Simulation summary

When the (01-15) facet of AgAlSe2 (silver aluminum selenide) (R-3m) (terminated by a half layer of Ag, with Se beneath) is calculated with r2SCAN, the filled surface-state position with respect to the VB maximum is 0.12 eV and the mean tensile surface stress (τ11 + τ22)/2 is 0.9 N/m. When the (10-11) surface of La2FeAlO6 (R-3) (ending in O over half a plane of Al and LaO) is calculated with r2SCAN+U, the filled surface-state position with respect to the VB maximum is 0.41 eV and the mean tensile surface stress (τ11 + τ22)/2 is -0.2 N/m. When the (010) facet of LaP7 (lanthanum phosphide) (P21/c) (P-terminated, with P, P and La beneath) is calculated with r2SCAN, the filled surface-state position with respect to the VB maximum is 0.25 eV and the mean tensile surface stress (τ11 + τ22)/2 is 0.6 N/m. We ran r2SCAN on the (100) facet of Ca2O(SO4) (C2/m) (O-terminated, with 2 O, S, O, Ca and Ca beneath) and found that its filled surface-state position with respect to the VB maximum is 0.13 eV and its mean tensile surface stress (τ11 + τ22)/2 is -1.3 N/m. When the (10-17) surface of Ba2La2ZnW2O12 (R-3) (ending in O over O, O and O) is calculated with r2SCAN, the filled surface-state position with respect to the VB maximum is 0.44 eV and the mean tensile surface stress (τ11 + τ22)/2 is 0.6 N/m. We ran r2SCAN on the (100) facet of spinel ZnIn2O4 (terminated by a half layer of Zn, with In2O4 beneath) and found that its filled surface-state position with respect to the VB maximum is 0.28 eV and its mean tensile surface stress (τ11 + τ22)/2 is -0.2 N/m. When the (100) facet of Cs3SbS4·H2O (P21/c) (S-terminated, with Cs beneath) is calculated with r2SCAN+rVV10, the filled surface-state position with respect to the VB maximum is 0.27 eV and the mean tensile surface stress (τ11 + τ22)/2 is 0.4 N/m. We ran r2SCAN on the (100) facet of Ti3Sn7O20 (titanium tin oxide) (Cmmm) (terminated by 5 O, with Ti3Sn7O10 beneath) and found that its filled surface-state position with respect to the VB maximum is 0.39 eV, its lowest empty surface level below the bottom of the conduction band is 0.49 eV and its mean tensile surface stress (τ11 + τ22)/2 is 0.8 N/m. We ran r2SCAN on the (01-12) surface of AlAsO4 (P3121) (ending in O over O) and found that its filled surface-state position with respect to the VB maximum is 0.20 eV, its lowest empty surface level below the bottom of the conduction band is 0.21 eV and its mean tensile surface stress (τ11 + τ22)/2 is -0.1 N/m. When the (111) facet of SrSe2F10 (C2/c) (F-terminated, with a half layer of F, F (out of SeF2), a half layer of F, a half layer of F, SeF (out of SeF2), a half layer of F, Se and Sr beneath) is calculated with r2SCAN+rVV10, the filled surface-state position with respect to the VB maximum is 0.70 eV and the mean tensile surface stress (τ11 + τ22)/2 is 0.1 N/m. When the (110) facet of melilite-type Sr2MnSi2O7 (terminated by a half layer of Mn, with 2 O beneath) is calculated with r2SCAN+U, the filled surface-state position with respect to the VB maximum is 0.45 eV, the lowest empty surface level below the bottom of the conduction band is 0.19 eV and the mean tensile surface stress (τ11 + τ22)/2 is 0.7 N/m. We ran r2SCAN on the (40-1) surface of AlTaO4 (C2/m) (ending in 2 O over Ta) and found that its filled surface-state position with respect to the VB maximum is 0.67 eV and its mean tensile surface stress (τ11 + τ22)/2 is 3.7 N/m. We ran r2SCAN on the (0001) facet of BaAl2Sb2O7 (R32) (terminated by a half layer of Ba, with 3 O beneath) and found that its filled surface-state position with respect to the VB maximum is 0.11 eV and its mean tensile surface stress (τ11 + τ22)/2 is -2.4 N/m. We ran r2SCAN on the (01-12) facet of ilmenite MgSnO3 (terminated by 2 O, with MgSn beneath) and found that its filled surface-state position with respect to the VB maximum is 0.64 eV, its lowest empty surface level below the bottom of the conduction band is 0.23 eV and its mean tensile surface stress (τ11 + τ22)/2 is 0.3 N/m. When the (110) surface of clinopyroxene CaZnGe2O6 (C2/c) (ending in GeO2 over O) is calculated with r2SCAN, the filled surface-state position with respect to the VB maximum is 0.64 eV and the mean tensile surface stress (τ11 + τ22)/2 is 1.6 N/m. When the (010) facet of Sr2YOsO6 (strontium yttrium osmium oxide) (P21/c) (O-terminated, with O and Sr beneath) is calculated with r2SCAN, the filled surface-state position with respect to the VB maximum is 0.11 eV and the mean tensile surface stress (τ11 + τ22)/2 is 0.5 N/m. We ran r2SCAN+rVV10 on the (021) surface of C2H4LiO5P (P21/c) (ending in H over half a plane of H, LiO and 2 O) and found that its filled surface-state position with respect to the VB maximum is 0.33 eV, its lowest empty surface level below the bottom of the conduction band is 0.33 eV and its mean tensile surface stress (τ11 + τ22)/2 is -0.2 N/m. When the (10-10) facet of CsK2Sc(PO4)2 (P-3m1) (terminated by K (out of KPO), with O, PO (out of KPO) and 2 O beneath) is calculated with r2SCAN, the filled surface-state position with respect to the VB maximum is 0.43 eV and the mean tensile surface stress (τ11 + τ22)/2 is 0.9 N/m. When the (100) facet of orthorhombic Sr2Si (Sr-terminated, with Sr and 2 Si beneath) is calculated with r2SCAN, the filled surface-state position with respect to the VB maximum is 0.13 eV and the mean tensile surface stress (τ11 + τ22)/2 is 1.1 N/m. We ran r2SCAN on the (010) facet of Na2Zn(OH)4 (P21/c) (H-terminated, with O, OH2, Na and OH beneath) and found that its filled surface-state position with respect to the VB maximum is 0.37 eV and its mean tensile surface stress (τ11 + τ22)/2 is -0.2 N/m. We ran r2SCAN on the (10-2) surface of InTa3O9 (P21/m) (ending in 2 O over 2 O and O) and found that its filled surface-state position with respect to the VB maximum is 0.60 eV and its mean tensile surface stress (τ11 + τ22)/2 is -0.1 N/m. When the (110) surface of La4N2Se3 (C2/c) (ending in LaN over Se) is calculated with r2SCAN+rVV10, the filled surface-state position with respect to the VB maximum is 0.15 eV and the mean tensile surface stress (τ11 + τ22)/2 is 1.4 N/m. When the (110) facet of Y3CuO6 (yttrium copper oxide) (P-1) (O-terminated, with O and Y beneath) is calculated with r2SCAN, the filled surface-state position with respect to the VB maximum is 0.21 eV and the mean tensile surface stress (τ11 + τ22)/2 is 2.8 N/m. We ran r2SCAN on the (010) facet of perrierite-type Sr4Ti5Si4O22 (C2/m) (terminated by a half layer of Ti2O12, with Sr4Ti3Si4O10 beneath) and found that its filled surface-state position with respect to the VB maximum is 1.21 eV and its mean tensile surface stress (τ11 + τ22)/2 is 1.6 N/m.